Computed values

TiNi6In [P4/mmm], at the lattice parameters of VNi6In | DFT-PBEsol | phonon-limited basal-plane resistivity at 300 K: 14.64 uOhm cm | 300 K lattice-scattering resistivity along c: 20.13 uOhm cm | electron-phonon coupling constant λ: 0.104 | electronic MFP λ_e (T = 300 K): 13.50 nm
PtAu2 [P-3m1] | DFT-PBEsol | phonon-limited basal-plane resistivity at 300 K: 3.633 uOhm cm | 300 K lattice-scattering resistivity along c: 3.020 uOhm cm | electron-phonon coupling constant λ: 0.176 | electronic MFP λ_e (T = 300 K): 31.47 nm
BaLaCd2Zn2 [P-3m1] | DFT-r2SCAN | phonon-limited basal-plane resistivity at 300 K: 74.32 uOhm cm | 300 K lattice-scattering resistivity along c: 385.0 uOhm cm | electron-phonon coupling constant λ: 1.104 | electronic MFP λ_e (T = 300 K): 2.382 nm
SrRu2P2 [I4/mmm] | DFT-PBEsol | phonon-limited basal-plane resistivity at 300 K: 25.52 uOhm cm | 300 K lattice-scattering resistivity along c: 21.22 uOhm cm | electron-phonon coupling constant λ: 0.311 | electronic MFP λ_e (T = 300 K): 8.642 nm
WCuPtNi [I-4m2] | DFT-r2SCAN | phonon-limited basal-plane resistivity at 300 K: 22.64 uOhm cm | 300 K lattice-scattering resistivity along c: 106.8 uOhm cm | electron-phonon coupling constant λ: 0.379 | electronic MFP λ_e (T = 300 K): 4.045 nm
Sc3ZrSb2 [P-4m2] | DFT-r2SCAN | phonon-limited basal-plane resistivity at 300 K: 37.57 uOhm cm | 300 K lattice-scattering resistivity along c: 115.7 uOhm cm | electron-phonon coupling constant λ: 0.293 | electronic MFP λ_e (T = 300 K): 4.772 nm
Hf2V3Co [R-3m] | DFT-r2SCAN | phonon-limited basal-plane resistivity at 300 K: 37.93 uOhm cm | 300 K lattice-scattering resistivity along c: 28.29 uOhm cm | electron-phonon coupling constant λ: 0.227 | electronic MFP λ_e (T = 300 K): 7.987 nm
Sc3ZnN [P63/m] | DFT-PBEsol (remark: doubtful) | phonon-limited basal-plane resistivity at 300 K: 82.75 uOhm cm | 300 K lattice-scattering resistivity along c: 97.84 uOhm cm | electron-phonon coupling constant λ: 0.267 | electronic MFP λ_e (T = 300 K): 5.633 nm
AuPd2In3 [P4/mmm] | DFT-r2SCAN | phonon-limited basal-plane resistivity at 300 K: 16.51 uOhm cm | 300 K lattice-scattering resistivity along c: 20.87 uOhm cm | electron-phonon coupling constant λ: 0.653 | electronic MFP λ_e (T = 300 K): 6.821 nm
Au3AgCu2 [P4/mmm], on the lattice of Pd3AgCu2 | DFT-r2SCAN | phonon-limited basal-plane resistivity at 300 K: 2.070 uOhm cm | 300 K lattice-scattering resistivity along c: 2.639 uOhm cm | electron-phonon coupling constant λ: 0.162 | electronic MFP λ_e (T = 300 K): 38.59 nm
Ti2VB2 [P4/mbm] | DFT-r2SCAN | phonon-limited basal-plane resistivity at 300 K: 30.12 uOhm cm | 300 K lattice-scattering resistivity along c: 19.73 uOhm cm | electron-phonon coupling constant λ: 0.505 | electronic MFP λ_e (T = 300 K): 3.471 nm
Ti2PtIrCu2Al2 [P-4m2] | DFT-r2SCAN | phonon-limited basal-plane resistivity at 300 K: 74.96 uOhm cm | 300 K lattice-scattering resistivity along c: 77.46 uOhm cm | electron-phonon coupling constant λ: 0.638 | electronic MFP λ_e (T = 300 K): 2.206 nm
AgAl4 [R-3m] | DFT-PBEsol | phonon-limited basal-plane resistivity at 300 K: 4.835 uOhm cm | 300 K lattice-scattering resistivity along c: 5.502 uOhm cm | electron-phonon coupling constant λ: 0.376 | electronic MFP λ_e (T = 300 K): 17.31 nm
NbRuSi [I4mm] | DFT-r2SCAN | phonon-limited basal-plane resistivity at 300 K: 40.44 uOhm cm | 300 K lattice-scattering resistivity along c: 57.45 uOhm cm | electron-phonon coupling constant λ: 0.720 | electronic MFP λ_e (T = 300 K): 2.909 nm
TaZrVN3 [P3] | DFT-r2SCAN | phonon-limited basal-plane resistivity at 300 K: 51.72 uOhm cm | 300 K lattice-scattering resistivity along c: 91.11 uOhm cm | electron-phonon coupling constant λ: 0.396 | electronic MFP λ_e (T = 300 K): 5.055 nm
Li5Cd4 [P-3m1] | DFT-r2SCAN | phonon-limited basal-plane resistivity at 300 K: 10.99 uOhm cm | 300 K lattice-scattering resistivity along c: 16.62 uOhm cm | electron-phonon coupling constant λ: 0.465 | electronic MFP λ_e (T = 300 K): 9.639 nm
Ta2Mo4C3N3 [P3m1] | DFT-PBEsol (remark: doubtful) | phonon-limited basal-plane resistivity at 300 K: 21.33 uOhm cm | 300 K lattice-scattering resistivity along c: 393.8 uOhm cm | electron-phonon coupling constant λ: 1.847 | electronic MFP λ_e (T = 300 K): 5.568 nm
Os2B3 [P63/mmc] | DFT-r2SCAN | phonon-limited basal-plane resistivity at 300 K: 7.904 uOhm cm | 300 K lattice-scattering resistivity along c: 19.49 uOhm cm | electron-phonon coupling constant λ: 0.229 | electronic MFP λ_e (T = 300 K): 17.65 nm
BaSrCu2 [P4/mmm], at the lattice parameters of BaSrZn2 | DFT-PBEsol | phonon-limited basal-plane resistivity at 300 K: 45.75 uOhm cm | 300 K lattice-scattering resistivity along c: 43.01 uOhm cm | electron-phonon coupling constant λ: 0.668 | electronic MFP λ_e (T = 300 K): 3.489 nm
IrCuMg4 [P4/mmm] | DFT-r2SCAN | phonon-limited basal-plane resistivity at 300 K: 6.603 uOhm cm | 300 K lattice-scattering resistivity along c: 6.731 uOhm cm | electron-phonon coupling constant λ: 0.207 | electronic MFP λ_e (T = 300 K): 22.58 nm
HfZrCSe [R3m], on the lattice of HfZrCS | DFT-PBEsol (remark: doubtful) | phonon-limited basal-plane resistivity at 300 K: 20.65 uOhm cm | 300 K lattice-scattering resistivity along c: 41.93 uOhm cm | electron-phonon coupling constant λ: 0.069 | electronic MFP λ_e (T = 300 K): 37.52 nm
Ta2Nb3CN4 [P3m1] | DFT-r2SCAN | phonon-limited basal-plane resistivity at 300 K: 16.92 uOhm cm | 300 K lattice-scattering resistivity along c: 142.4 uOhm cm | electron-phonon coupling constant λ: 0.229 | electronic MFP λ_e (T = 300 K): 9.285 nm
hexagonal close-packed Al | DFT-PBEsol | phonon-limited basal-plane resistivity at 300 K: 2.935 uOhm cm | 300 K lattice-scattering resistivity along c: 2.458 uOhm cm | electron-phonon coupling constant λ: 0.486 | electronic MFP λ_e (T = 300 K): 18.01 nm; vs experiment: Al (Fm-3m): resistivity 2.7 μΩ cm; Al (fcc, Fm-3m): resistivity 2.7 μΩ cm (298 K); Al (phase not stated): electron–phonon coupling constant 0.42 (deduced from experiment)
VW2NbSi8 [P4/mmm] | DFT-r2SCAN | phonon-limited basal-plane resistivity at 300 K: 13.50 uOhm cm | 300 K lattice-scattering resistivity along c: 41.35 uOhm cm | electron-phonon coupling constant λ: 0.194 | electronic MFP λ_e (T = 300 K): 12.71 nm